DFT results

- gas-phase dissociative ionization e⁻ + Mo(NtBu)(OH)2 → Mo(OH)2⁺ + NtBu + 2 e⁻: B2GP-PLYP-D3(BJ)//ωB97X-D3(BJ) (remark: not checked against measurements; a ground state's spin is unsure) thermochemical threshold energy at 0 K 12.21 eV
- electron-attachment-induced dissociation of gaseous ScBr into Br⁻ and a neutral scandium atom: ωB97M-V//ωB97X-D3(BJ) (remark: not checked against measurements; a ground state's spin is unsure) thermochemical threshold energy at 0 K 0.46 eV
- polar dissociation of an isolated Mn(OH)(CO)3 molecule to Mn(CO)3⁺ and OH⁻ by electron impact: PBE0-D3(BJ)//ωB97X-D3(BJ) (remark: not checked against measurements) thermochemical threshold energy at 0 K 9.00 eV
- the gas-phase dissociative ionization e⁻ + Si(NHSiMe3) → Si⁺ + NHSiMe3 + 2 e⁻: ωB97M-V//ωB97X-D3(BJ) (remark: not checked against measurements) thermochemical threshold energy at 0 K 12.52 eV